rev-vdW-DF2 gives an ordered monolayer of the carboxylic acid C19H38O2 (R-COOH → RCOO* + ½ H2, R = octadecyl) on bare WC(0001), ending in W (4.55 × 10¹⁴ molecules/cm², 1 per cell) (remark: this kind of calculation missed its lab check; such changes were mostly too negative; a carboxylate has bent over, and binds through its carbon too) a Φ_coated − Φ_uncoated of -0.61 eV.

r2SCAN gives Ge(Zr)-C(O) in m-zirconium dioxide (ground-state structure at each charge state q) (remark: not checked against measurements) a lowest eigenvalue of the elastic dipole tensor in charge state -2, with the Fermi level at the VBM (positive for lattice expansion) of -5.1 eV, an elastic dipole P_mid (intermediate eigenvalue, positive for outward expansion of the crystal), charge -2, EF = VBM of 8.1 eV and a P_max(q = -2, EF = E_VBM), largest eigenvalue of the elastic dipole tensor (positive = expansion) of 18.0 eV.

r2SCAN on r2SCAN+rVV10 geometries gives an unsupported 6-cation-layer Hf0.5Zr0.5O2 (001) slab cleaved from the tetragonal P42/nmc phase (hkl relative to a 3.6 Å × 3.6 Å × 5.2 Å cell, alternating Hf and Zr cation planes, each surface covered with 1 HF per 26 Å² cell) (remark: not checked against measurements; the film left that phase as it relaxed, and what it became depends on the search) a slab energy in excess of the bulk crystal and free HF at 0 K, divided by the total area of both surfaces of -0.178 J/m^2 and an E − E_ref (ref.: bulk monoclinic P21/c with isolated HF at 0 K) of 66.2 meV per cation.

r2SCAN predicts that rock salt Al0.67Sc0.33N with Zn on 2.08% of the cation sites and O on 2.08% of the anion sites (stress-free, one quasi-random Al31Sc16ZnN47O cell) (remark: the same calculation in r2SCAN+rVV10 missed its lab check) has an energy relative to the wurtzite phase of 152.2 meV per formula unit.

harmonic transition-state theory on RPBE//rev-vdW-DF2 gives the reaction HCHO* → HCO* + H* on Rh(111) precovered with 2.5 Me-amd per nm² (1.57 nm² cell, Me-amd: N,N'-dimethylacetamidinate) a log10 kf(200 °C) in s⁻¹ of 13.0, a log10 kf(300 °C) in s⁻¹ of 13.1, a log10 kf(400 °C) in s⁻¹ of 13.1 and a log10 of the reverse rate coefficient in s⁻¹ per surface site at 300 °C, for unit coverages of the reacting species of 6.9.

r2SCAN on r2SCAN+rVV10 geometries gives an F atom (in F3S, which has no bond to the surface; bonded to S; F-S 1.58 Å; one of 2 alike) of reacted SF6 (split into F3S (with no bond to the surface), 2 × F (on In) and F (on P)) on clean InP(110) (surface concentration Γ = 0.68 nm⁻²) (remark: other products may be lower; less sure, as electrons probably drifted into a level that the hole pulls down) a Bader charge on core-ionised F, counting the hole's positive charge of 0.04 e and an increase in the adsorbate's Bader electron population with the core hole (an overestimate of the charge transfer) of 0.31.

HSE06 predicts that Ga(Sb)-Ga(Sb) in gallium antimonide-I (ground-state structure at each charge state q) (remark: not checked against measurements) has a lowest eigenvalue of the elastic dipole tensor in charge state -2, with the Fermi level at the VBM (positive for lattice expansion) of -9.7 eV, an elastic dipole P_mid (intermediate eigenvalue, positive for outward expansion of the crystal), charge -2, EF = VBM of -0.8 eV and a P_max(q = -2, EF = E_VBM), largest eigenvalue of the elastic dipole tensor (positive = expansion) of -0.5 eV.

r2SCAN+rVV10 predicts that the ligand transfer F* + GaCl3 → Cl* + GaFCl2, which hands Cl to a top Al atom (originally bonded to 2 O and 2 F) on a-Al2O3 surface, F surface density 7.2 nm⁻² (surface area of 1.11 nm² per cell) (remark: one patch of a glass that a learned potential made; the surface is metastable, as it has a lower form) has a zero-point correction to the activation barrier from the adsorbed state of 0.00 eV, a ZPVE correction to the saddle-point energy relative to isolated reactants of 0.02 eV, a ZPE correction to E_ads before reaction of 0.03 eV and a zero-point energy correction to the reaction energy, from separated reactants to separated products of -0.01 eV.

r2SCAN molecular dynamics gives a recoiling S atom in MoS2 (2H polytype, bonded to 3 Mo, 150-atom cell at 0 K, at r2SCAN+rVV10's lattice, kicked about 3° off the line of one of its bonds, towards that neighbour, 3° from pointing at a bonded neighbour, 47° from the c axis, on a line that passes 0.1 Å from the Mo atom 2.4 Å ahead) a maximum kinetic energy of any atom other than the PKA at a recoil energy of 6.91 eV of 3.1 eV, a maximum kinetic energy of any atom other than the PKA at a recoil energy of 11.9 eV of 5.9 eV, a maximum kinetic energy of any atom other than the PKA at a recoil energy of 17.2 eV of 9.1 eV, a maximum kinetic energy of any atom other than the PKA at a recoil energy of 20.6 eV of 11.3 eV, a maximum kinetic energy of any atom other than the PKA at a recoil energy of 22.6 eV of 12.6 eV and a maximum kinetic energy of any atom other than the PKA at a recoil energy of 24.8 eV of 14.0 eV.

DD-PBE0 on HSE06 geometries predicts that Y(Hf)-F(O) in HfSiO4 (hafnium orthosilicate) in I41/amd (charge +1, spin 1/2, about Cs symmetry, nucleus: Hf with 8 O at 2.04 to 2.27 Å, 2.27 Å from the atom with the most spin) (remark: the isotropic part lacks core polarization) has a Hf-177 isotropic HFCC of -10.3 MHz and an axial part (A∥ − A_iso)/2 of the ¹⁷⁷Hf hyperfine tensor of -0.57 MHz.

RPBE on PBEsol geometries predicts that substitutional Zn on the Al site at the 1/2⟨110⟩ 60° dislocation in Al (aluminum) in Fm-3m (1/2⟨110⟩(111) slip system, dislocation line along ⟨110⟩, one defect every 8.5 Å along the dislocation) (remark: the same calculation in r2SCAN missed its lab check) has a dislocation binding energy Eb (Eb > 0 means attraction) of 0.06 eV.

r2SCAN ΔSCF predicts that a hydroxyl's O at interstitial H (charge -1; with two electrons trapped on metals) in In-Ga-Zn oxide (amorphous, 4:1:1 metal atomic ratio) (remark: a learned potential made the glass; some sites may ionize in a larger cell; some sites aren't minima in HSE06; most sites include a lasting rearrangement of the glass; most sites are probably less stable than at charge +1) has an O 1s binding energy shift scatter (1σ, 30 sites) of 0.54 eV.

PBEsol on HSE06 geometries predicts that Li(Al)-Hf(Al) in wurtzite aluminum nitride in P63mc (charge +1, spin 1, about Cs symmetry, nucleus: Al with 4 N at 1.87 to 1.89 Å, 1.89 Å from the atom with the most spin, mean of 2 alike, the higher in isotropic coupling's size of 2 such) (remark: the isotropic part lacks core polarization) has a ²⁷Al Fermi contact coupling A_iso of -11.3 MHz and a ²⁷Al dipolar hyperfine coupling b (A∥ = a_iso + 2b) of 0.41 MHz.

LAK on r2SCAN geometries predicts that an O atom (bonded to 2 In and 2 Zn at 1.91 to 2.24 Å) in amorphous InZnO_x (In/Zn = 2/1) (defect-free, melt-quenched sample 7) (remark: such values missed their lab check; a learned potential made the glass) has a NQCC C_Q for ¹⁷O of 2.24 MHz.

r2SCAN predicts that Sc(Mg)-B(Mg) in rock salt magnesia (Cs geometry, charge q = +2) has a mean B–O distance (defect B to 3 O neighbours) of 1.407 Å and a net μ_spin of 0 Bohr magnetons.

RPBE predicts that an isolated Ir adatom at the A-type step (square microfacet) of Hf(0001) (remark: the same calculation in r2SCAN+rVV10 missed its lab check on metal adatoms; the program warned about an electronic state; the slab's magnetism may be an artefact) has an adsorption energy of the adatom attached to the step from the lower terrace, free-atom reference (negative = bound) of -8.437 eV.